Simulation summary

TaN (P$\bar{6}$2m), chromium impurity atoms dissolved, chemical potentials bounded by the elemental phases or spontaneous vacancy formation, competing compounds not considered by RPBE on r2SCAN geometries (remark: the same calculation in r2SCAN missed its lab check; may not be converged with the cell's size; this route is in doubt) → Q (V_Ta mechanism, equilibrium, Ta-rich, from the most stable site) 6.14 eV, equilibrium E$_{a}$ for Ta-vacancy-assisted diffusion from the ground-state site, N-rich 4.17 eV